Simulation summary

Crystal  Symmetry  Case  Method  Remark  Net moment [μB/atom]
tetragonal CrRuCuIn(110) slab  P4mm  4.5 Å thick film  GGA-PBEsol  not the ground state; doubtful  0.54